Relaxed structures from a DFT study of the reaction O-H* + Si2Cl6 + NH3 → O-Si(SiCl3)Cl2* + NH3·HCl (first ligand exchange; SiCl3 = trichlorosilyl) on α-cristobalite SiO2(101) with 4.9 single silanols per nm²

They can include metastable forms, forms that only their symmetry keeps from distorting, and reference structures, such as a clean host or a free molecule. Many lattices were held, and may come from another functional. Learned potentials proposed many of the starting structures, and made any amorphous part.

A slab (5 Cl, 15 H, 64 O and 34 Si atoms), relaxed in r2SCAN+rVV10 with the first 40 atoms held:
118
Lattice="12.8567 0 0 -2.0524 12.6918 0 0 0 27.5" pbc="T T F"
H 7.08 2.814 6
H 3.353 5.987 6
H -0.375 9.16 6
H 8.755 12.333 6
H 1.73 0.184 6.474
H 10.859 3.357 6.474
H 7.132 6.53 6.474
H 3.405 9.703 6.474
O 5.86 1.102 7.332
O 2.133 4.275 7.332
O 11.262 7.448 7.332
O 7.535 10.621 7.332
Si 6.589 2.542 7.355
Si 2.862 5.715 7.355
Si -0.866 8.888 7.355
Si 8.264 12.061 7.355
Si 2.254 0.295 7.843
O 9.267 0.518 7.773
Si 11.383 3.467 7.843
O 5.539 3.691 7.773
Si 7.656 6.64 7.843
O 1.812 6.864 7.773
Si 3.929 9.813 7.843
O 10.941 10.037 7.773
O 0 2.816 7.898
O 9.129 5.989 7.898
O 5.402 9.162 7.898
O 1.675 12.335 7.898
Si 5.232 0.017 8.345
O 2.383 1.84 8.29
Si 1.505 3.19 8.345
O 11.512 5.013 8.29
Si 10.634 6.363 8.345
O 7.785 8.186 8.29
Si 6.907 9.536 8.345
O 4.058 11.358 8.29
O 7.806 2.577 8.414
O 4.078 5.75 8.414
O 0.351 8.923 8.414
O 9.481 12.096 8.414
Si 9.108 1.723 8.848
Si 5.373 4.891 8.849
O 10.409 2.678 8.866
O 6.681 5.841 8.868
Si 1.652 8.067 8.854
O 2.956 9.022 8.866
Si 10.778 11.238 8.852
O -0.772 12.19 8.867
O 5.269 0.644 9.83
O 1.535 3.835 9.822
O 10.673 6.977 9.837
O 6.928 10.158 9.835
O 5.128 4.298 10.332
O 10.555 10.67 10.348
O 8.931 1.16 10.353
O 1.461 7.512 10.357
O 0.128 2.14 11.237
O 1.759 11.659 11.236
Si 4.604 0.377 11.269
Si 0.889 3.571 11.273
O 9.202 5.35 11.288
Si 10.034 6.741 11.297
O 5.541 8.467 11.293
Si 6.299 9.895 11.295
O 3.583 1.577 11.61
O -0.143 4.758 11.629
O 9.034 7.966 11.623
O 5.265 11.096 11.633
Si 9.432 1.374 11.877
Si 5.657 4.47 11.85
Si 1.961 7.69 11.89
Si 11.077 10.855 11.871
O 7.128 3.815 11.981
O -0.311 10.206 12.027
O 10.898 0.752 12.115
O 3.433 7.062 12.082
O 9.523 2.929 12.301
O 5.802 6.024 12.255
O 2.074 9.25 12.319
O -1.636 12.416 12.268
O 5.77 0.38 12.394
Si 12.449 1.109 12.373
O 2.062 3.586 12.387
Si 8.632 4.278 12.351
O 11.189 6.724 12.425
Si 4.976 7.409 12.395
O 7.471 9.942 12.408
Si 1.215 10.614 12.352
Si 5.071 12.262 12.726
O 8.377 0.579 12.814
Si 3.361 2.701 12.757
O 4.647 3.68 12.842
Si -0.328 5.88 12.793
O 0.916 6.912 12.837
Si 8.79 9.078 12.776
O 10.052 10.088 12.859
O -0.221 1.798 13.838
O 8.737 5.009 13.805
O 1.369 11.377 13.788
O 5.114 8.024 13.887
H 0.687 1.84 14.175
O 3.015 1.972 14.172
O -0.46 5.189 14.247
H 6.003 8.19 14.226
O 8.466 8.353 14.194
O 4.904 11.581 14.19
H 3.334 1.066 14.283
H -0.669 4.249 14.276
H 8.834 7.471 14.328
H 1.789 10.909 14.516
H 8.472 4.489 14.571
Cl 6.733 2.553 15.305
Cl 9.87 1.559 15.719
Si 5.168 11.759 15.764
Si 7.947 1.224 16.292
Cl 6.532 10.402 16.406
Cl 3.384 11.447 16.721
Cl 7.779 1.539 18.293

A slab (5 Cl, 15 H, 64 O and 34 Si atoms), relaxed in r2SCAN+rVV10 with the first 40 atoms held:
118
Lattice="12.8567 0 0 -2.0524 12.6918 0 0 0 27.5" pbc="T T F"
H 7.08 2.814 6
H 3.353 5.987 6
H -0.375 9.16 6
H 8.755 12.333 6
H 1.73 0.184 6.474
H 10.859 3.357 6.474
H 7.132 6.53 6.474
H 3.405 9.703 6.474
O 5.86 1.102 7.332
O 2.133 4.275 7.332
O 11.262 7.448 7.332
O 7.535 10.621 7.332
Si 6.589 2.542 7.355
Si 2.862 5.715 7.355
Si -0.866 8.888 7.355
Si 8.264 12.061 7.355
Si 2.254 0.295 7.843
O 9.267 0.518 7.773
Si 11.383 3.467 7.843
O 5.539 3.691 7.773
Si 7.656 6.64 7.843
O 1.812 6.864 7.773
Si 3.929 9.813 7.843
O 10.941 10.037 7.773
O 0 2.816 7.898
O 9.129 5.989 7.898
O 5.402 9.162 7.898
O 1.675 12.335 7.898
Si 5.232 0.017 8.345
O 2.383 1.84 8.29
Si 1.505 3.19 8.345
O 11.512 5.013 8.29
Si 10.634 6.363 8.345
O 7.785 8.186 8.29
Si 6.907 9.536 8.345
O 4.058 11.358 8.29
O 7.806 2.577 8.414
O 4.078 5.75 8.414
O 0.351 8.923 8.414
O 9.481 12.096 8.414
Si 10.775 11.238 8.85
Si 9.106 1.719 8.853
O 10.409 2.675 8.864
Si 5.38 4.894 8.853
O 6.682 5.849 8.865
Si 1.651 8.065 8.852
O 2.952 9.023 8.867
O -0.771 12.186 8.869
O 5.236 0.625 9.845
O 1.534 3.829 9.824
O 10.672 7.011 9.82
O 6.942 10.181 9.82
O 1.459 7.483 10.349
O 10.529 10.662 10.338
O 8.916 1.151 10.352
O 5.196 4.329 10.356
O 0.122 2.12 11.228
O 9.23 5.322 11.214
O 5.464 8.522 11.214
Si 4.613 0.411 11.319
Si 0.873 3.555 11.265
Si 10.003 6.745 11.258
Si 6.264 9.932 11.256
O 1.742 11.699 11.332
O -0.171 4.742 11.604
O 8.971 7.939 11.597
O 5.256 11.146 11.586
O 3.616 1.634 11.664
Si 9.411 1.355 11.883
Si 5.688 4.553 11.885
Si 1.934 7.671 11.886
Si 11.031 10.833 11.865
O -0.355 10.179 12.013
O 10.885 0.736 12.099
O 7.157 3.934 12.127
O 3.417 7.085 12.121
O 9.535 2.919 12.272
O 5.81 6.121 12.26
O 2.028 9.238 12.282
O -1.664 12.389 12.274
O 5.785 0.409 12.43
Si 12.432 1.092 12.365
O 2.032 3.597 12.391
Si 8.707 4.3 12.366
O 11.163 6.76 12.386
Si 4.957 7.488 12.362
O 7.421 9.927 12.387
Si 1.164 10.592 12.35
Si -0.386 5.876 12.744
O 8.367 0.578 12.836
Si 3.372 2.783 12.785
O 4.64 3.786 12.848
O 0.898 6.857 12.825
Si 8.731 9.053 12.75
O 10.006 10.049 12.841
Si 5.067 12.241 12.772
O -0.214 1.796 13.821
O 8.93 5.012 13.819
O 5.162 8.199 13.817
O 1.282 11.222 13.851
H 0.647 1.654 14.241
O 3.027 2.149 14.238
H 9.831 4.959 14.171
O -0.741 5.164 14.166
H 6.064 8.174 14.17
O 8.377 8.319 14.159
H 4.933 10.538 14.219
O 4.881 11.502 14.197
H -0.374 4.285 14.322
H 8.702 7.418 14.281
H 3.726 1.738 14.76
Si 0.799 10.941 15.364
Cl 0.437 8.956 15.634
Cl -0.921 11.978 15.729
Cl 5.23 0.769 16.353
Si 2.41 11.638 16.899
Cl 3.908 10.279 17.059
Cl 1.52 11.847 18.716

A slab (5 Cl, 15 H, 64 O and 34 Si atoms), relaxed in r2SCAN+rVV10 with the first 40 atoms held:
118
Lattice="12.8567 0 0 -2.0524 12.6918 0 0 0 27.5" pbc="T T F"
H 7.08 2.814 6
H 3.353 5.987 6
H -0.375 9.16 6
H 8.755 12.333 6
H 1.73 0.184 6.474
H 10.859 3.357 6.474
H 7.132 6.53 6.474
H 3.405 9.703 6.474
O 5.86 1.102 7.332
O 2.133 4.275 7.332
O 11.262 7.448 7.332
O 7.535 10.621 7.332
Si 6.589 2.542 7.355
Si 2.862 5.715 7.355
Si -0.866 8.888 7.355
Si 8.264 12.061 7.355
Si 2.254 0.294 7.843
O 9.266 0.518 7.774
Si 11.383 3.467 7.843
O 5.539 3.691 7.774
Si 7.656 6.64 7.843
O 1.812 6.864 7.774
Si 3.929 9.813 7.843
O 10.942 10.037 7.774
O 0 2.816 7.898
O 9.129 5.989 7.898
O 5.402 9.162 7.898
O 1.675 12.335 7.898
Si 5.232 0.017 8.345
O 2.383 1.84 8.29
Si 1.505 3.19 8.345
O 11.512 5.013 8.29
Si 10.634 6.363 8.345
O 7.785 8.186 8.29
Si 6.907 9.536 8.345
O 4.058 11.358 8.29
O 7.806 2.577 8.414
O 4.078 5.75 8.414
O 0.351 8.923 8.414
O 9.48 12.096 8.414
Si 10.776 11.239 8.847
Si 9.107 1.718 8.853
O 10.408 2.676 8.865
Si 5.379 4.893 8.854
O 6.68 5.85 8.865
Si 1.652 8.065 8.853
O 2.952 9.025 8.868
O -0.772 12.188 8.869
O 5.241 0.631 9.842
O 1.53 3.837 9.821
O 10.654 7.012 9.823
O 6.928 10.19 9.817
O 8.931 1.131 10.345
O 1.472 7.479 10.35
O 10.541 10.658 10.334
O 5.197 4.315 10.353
O 0.109 2.151 11.242
O 9.213 5.346 11.245
O 5.468 8.526 11.219
Si 4.611 0.422 11.312
Si 0.869 3.581 11.266
Si 9.992 6.765 11.27
Si 6.254 9.944 11.257
O 1.731 11.716 11.323
O -0.161 4.779 11.605
O 8.974 7.967 11.622
O 5.238 11.148 11.602
O 3.611 1.645 11.651
Si 9.421 1.352 11.875
Si 5.693 4.54 11.881
Si 1.951 7.681 11.885
Si 11.047 10.852 11.856
O -0.346 10.188 12.023
O 10.893 0.733 12.119
O 7.158 3.916 12.128
O 3.428 7.092 12.139
O 9.548 2.921 12.23
O 5.817 6.11 12.236
O -1.638 12.411 12.241
O 2.046 9.253 12.257
Si 1.175 10.601 12.344
O 5.777 0.421 12.43
Si 12.441 1.102 12.37
O 2.035 3.625 12.385
Si 8.707 4.29 12.375
O 11.164 6.786 12.388
Si 4.977 7.481 12.365
O 7.417 9.958 12.38
Si -0.382 5.91 12.746
O 8.366 0.589 12.827
Si 3.365 2.79 12.774
O 4.638 3.783 12.848
O 0.904 6.89 12.832
Si 8.732 9.102 12.755
O 10.01 10.09 12.833
Si 5.061 12.257 12.779
O -0.191 1.769 13.839
O 8.931 4.945 13.848
O 5.211 8.168 13.824
O 1.303 11.218 13.847
H 0.711 1.721 14.19
O 2.982 2.144 14.215
H 9.839 4.912 14.184
O -0.747 5.211 14.172
H 6.122 8.155 14.155
O 8.353 8.425 14.186
O 4.875 11.551 14.22
H 4.908 10.588 14.269
H -0.305 4.384 14.396
H 8.872 7.674 14.491
H 3.597 1.558 14.671
Cl -1.128 8.445 15.425
Si 1.438 10.869 15.415
Cl 2.746 9.346 15.728
Cl 10.833 11.633 15.82
Si -0.626 10.23 16.279
Cl 2.094 12.554 16.37
Cl -0.526 9.995 18.295

A slab (5 Cl, 15 H, 64 O and 34 Si atoms), relaxed in r2SCAN+rVV10 with the first 40 atoms held:
118
Lattice="12.8567 0 0 -2.0524 12.6918 0 0 0 27.5" pbc="T T F"
H 7.08 2.814 6
H 3.353 5.987 6
H -0.375 9.16 6
H 8.755 12.333 6
H 1.73 0.184 6.474
H 10.859 3.357 6.474
H 7.132 6.53 6.474
H 3.405 9.703 6.474
O 5.86 1.102 7.332
O 2.133 4.275 7.332
O 11.262 7.448 7.332
O 7.535 10.621 7.332
Si 6.589 2.542 7.355
Si 2.862 5.715 7.355
Si -0.866 8.888 7.355
Si 8.264 12.061 7.355
Si 2.254 0.295 7.843
O 9.267 0.518 7.773
Si 11.383 3.467 7.843
O 5.539 3.691 7.773
Si 7.656 6.64 7.843
O 1.812 6.864 7.773
Si 3.929 9.813 7.843
O 10.941 10.037 7.773
O 0 2.816 7.898
O 9.129 5.989 7.898
O 5.402 9.162 7.898
O 1.675 12.335 7.898
Si 5.232 0.017 8.345
O 2.383 1.84 8.29
Si 1.505 3.19 8.345
O 11.512 5.013 8.29
Si 10.634 6.363 8.345
O 7.785 8.186 8.29
Si 6.907 9.536 8.345
O 4.058 11.358 8.29
O 7.806 2.577 8.414
O 4.078 5.75 8.414
O 0.351 8.923 8.414
O 9.481 12.096 8.414
Si 9.103 1.722 8.84
O 10.411 2.671 8.868
Si 5.381 4.892 8.851
O 6.681 5.851 8.865
Si 1.65 8.065 8.86
O 2.955 9.02 8.866
Si 10.776 11.239 8.853
O -0.772 12.189 8.869
O 5.264 0.631 9.836
O 1.552 3.791 9.845
O 10.677 7.02 9.816
O 6.919 10.171 9.83
O 8.871 1.139 10.326
O 5.219 4.296 10.344
O 1.455 7.507 10.365
O 10.528 10.688 10.351
O 9.269 5.299 11.192
Si 4.617 0.383 11.289
O 0.162 2.097 11.297
Si 0.929 3.524 11.307
Si 10.025 6.73 11.256
O 5.5 8.503 11.277
Si 6.287 9.913 11.29
O 1.781 11.661 11.296
O 3.606 1.597 11.622
O -0.107 4.718 11.64
O 8.978 7.902 11.621
O 5.275 11.122 11.655
Si 9.438 1.336 11.823
Si 5.734 4.515 11.865
Si 1.949 7.68 11.904
Si 11.063 10.817 11.873
O 10.888 0.646 11.955
O -0.317 10.188 11.967
O 7.21 3.9 12.104
O 3.426 7.058 12.088
O 9.604 2.892 12.217
O 5.831 6.08 12.23
Si 8.761 4.267 12.339
O 2.04 9.232 12.342
O 5.792 0.416 12.407
Si 12.398 1.053 12.363
O 2.084 3.536 12.442
O 11.192 6.736 12.375
Si 4.965 7.438 12.386
O 7.47 9.93 12.391
Si 1.191 10.602 12.384
O -1.674 12.361 12.362
Si 5.085 12.288 12.749
O 8.404 0.595 12.822
Si 3.44 2.721 12.782
O 4.706 3.726 12.83
Si -0.353 5.866 12.757
O 0.92 6.854 12.846
Si 8.762 9.032 12.763
O 10.057 10.001 12.843
O 12.484 1.812 13.803
O 9 4.952 13.8
O 5.109 8.046 13.877
O 1.303 11.221 13.877
H 1.018 12.13 14.029
H 9.921 4.953 14.109
O 3.272 1.988 14.224
O -0.739 5.158 14.176
H 5.998 8.189 14.224
O 8.411 8.329 14.187
O 4.932 11.627 14.222
H -0.348 4.292 14.344
H 8.726 7.428 14.323
H 12.168 1.322 14.57
H 4.061 1.928 14.772
Cl 8.667 11.858 15.302
Cl 9.329 2.136 15.752
Si 5.104 11.92 15.79
Si 9.235 0.173 16.296
Cl 5.721 0.554 16.421
Cl 4.917 10.185 16.813
Cl 9.577 0.03 18.294
